Computed values

Ca<sub>3</sub>Zn<sub>2</sub>Ga in P4/mmm / DFT-PBEsol / formation energy -0.30 eV per atom
Nb<sub>4</sub>C<sub>3</sub> in I4/mmm / r²SCAN+D3(BJ) / formation energy -0.65 eV per atom
BeCd<sub>6</sub>SeTe<sub>6</sub> in R3m / PET-OMat-S+D3(BJ) (machine-learned potential) / formation energy -0.29 eV per atom
Sr<sub>5</sub>CaAs<sub>4</sub>P<sub>2</sub> in Amm2 / DFT-PBEsol / formation energy -1.09 eV per atom